DFT results

Compound	Space group	Theory	Result
K2CeNpN4	P2/m	r2SCAN	avg. Bader charge (K) 0.77 e; avg. Bader charge (Ce) 2.01 e; avg. Bader charge (Np) 2.29 e; avg. Bader charge (N) -1.46 e
CsZnSnCl5	C2/c	r2SCAN+rVV10	avg. Bader charge (Cs) 0.88 e; avg. Bader charge (Zn) 1.18 e; avg. Bader charge (Sn) 1.37 e; avg. Bader charge (Cl) -0.69 e
As2Se3	P-31c	r2SCAN+rVV10	avg. Bader charge (As) 0.62 e; avg. Bader charge (Se) -0.41 e
Y4GaTe3	Cmmm	r2SCAN+rVV10	avg. Bader charge (Y) 1.66 e; avg. Bader charge (Ga) -2.20 e; avg. Bader charge (Te) -1.48 e
Ca2RuNbO6	P21/m	r2SCAN	avg. Bader charge (Ca) 1.60 e; avg. Bader charge (Ru) 1.57 e; avg. Bader charge (Nb) 2.78 e; avg. Bader charge (O) -1.26 e
CaLa3Co	Pm-3m	r2SCAN	avg. Bader charge (Ca) 0.56 e; avg. Bader charge (La) 0.40 e; avg. Bader charge (Co) -1.76 e
VBrCl3	P2_1/m	r2SCAN+U+rVV10	avg. Bader charge (V) 1.82 e; avg. Bader charge (Br) -0.39 e; avg. Bader charge (Cl) -0.48 e
VPt9In2	P4/mmm	r2SCAN	avg. Bader charge (V) 1.45 e; avg. Bader charge (Pt) -0.41 e; avg. Bader charge (In) 1.12 e
Bi2ZnO4	P4_2/mbc	r2SCAN	avg. Bader charge (Bi) 1.78 e; avg. Bader charge (Zn) 1.38 e; avg. Bader charge (O) -1.23 e
K3Na2ReO6	C2/m	r2SCAN	avg. Bader charge (K) 0.83 e; avg. Bader charge (Na) 0.88 e; avg. Bader charge (Re) 3.09 e; avg. Bader charge (O) -1.22 e
Lu2FeAl4Ge2	I4/mmm	r2SCAN	avg. Bader charge (Lu) 1.52 e; avg. Bader charge (Fe) -4.41 e; avg. Bader charge (Al) 1.39 e; avg. Bader charge (Ge) -2.09 e
SrBi2As2	R-3m	r2SCAN+rVV10	avg. Bader charge (Sr) 1.44 e; avg. Bader charge (Bi) 0.31 e; avg. Bader charge (As) -1.03 e
Cu8AuZn4	Pmm2	r2SCAN	avg. Bader charge (Cu) -0.05 e; avg. Bader charge (Au) -0.49 e; avg. Bader charge (Zn) 0.23 e
RbAgCdTe2	I-4m2	r2SCAN+rVV10	avg. Bader charge (Rb) 0.80 e; avg. Bader charge (Ag) 0.10 e; avg. Bader charge (Cd) 0.60 e; avg. Bader charge (Te) -0.75 e
Tl2MnI2Br4	C2/m	r2SCAN+U+rVV10	avg. Bader charge (Tl) 0.71 e; avg. Bader charge (Mn) 1.33 e; avg. Bader charge (I) -0.30 e; avg. Bader charge (Br) -0.54 e
Sm3TiSb5	P6_3/mcm	r2SCAN+rVV10	avg. Bader charge (Sm) 1.50 e; avg. Bader charge (Ti) 1.22 e; avg. Bader charge (Sb) -1.15 e